First-principles data

orthorhombic Cs₂IrOCl₅ (space group Cmcm); r²SCAN+D3(BJ); calculated band-gap energy 1.5 eV
monoclinic Sr₅AgO₆ (space group C2/m); DFT-HSE06; calculated band-gap energy 0.0 eV
orthorhombic ZrW₂MoSe₈ (space group Pmm2); DFT (LDA); calculated band-gap energy 0.0 eV
RaO, (11-20) film, about 12 Å thick, with Sr for the outermost Ra; DFT-HSE06; calculated band-gap energy 2.5 eV